HSE06+D3(BJ) gives triclinic C8H6BrN3O2 (space group P-1, #2) (at 4 GPa) a calculated VBM–CBM gap of 3.36 eV.
LDA gives trigonal Ga2In2As3Sb (space group P3m1, #156) a calculated VBM–CBM gap of 0.00 eV.
r2SCAN0 predicts that orthorhombic Cs4Au2AsSb (space group Amm2, #38) has a calculated VBM–CBM gap of 2.38 eV.
LDA predicts that monoclinic YGe2 (space group C2/m, #12) has a calculated VBM–CBM gap of 0.00 eV. As measured, YGe2 (Cc (tetragonal), I41/amd) has a band gap of 0 eV (a metal, no gap).